Calculated properties

## Mg2TiIn3S8 (space group R-3m), Bi substituting for Mg, 1 in 4
HSEsol results
density of states within about 0.4 eV of the Fermi energy: 0.163 states/eV per atom
spin polarization P close to the Fermi level: 34.84 %
net spin magnetic moment per cell: 2.422 Bohr magnetons
largest local magnetic moment (spin contribution): 0.931 Bohr magnetons

## monoclinic MgMnCo₃O₈ (space group C2, No. 5)
PBEsol0 results
theoretical energy gap between occupied and unoccupied states: 2.873 eV
largest local magnetic moment (spin contribution): 2.989 Bohr magnetons

## Ba4Pd8As4BiSb3 (space group Amm2)
MS-PBEl results
remark: doubtful: it includes the strain energy of another functional's geometry
energy of mixing ΔE_mix (reference states: BaPd₂AsSb and BaPd₂AsBi, both in space group I4/mmm): 0.318 meV atom⁻¹

## cubic RhCuAl₂ (space group Fm3̄m, No. 225), Pb substitutional on Al (Pb_Al), on 1 of 16 sublattice sites
MACE-MPA-0 (machine-learned potential) results
ΔE_sub: 2.89 eV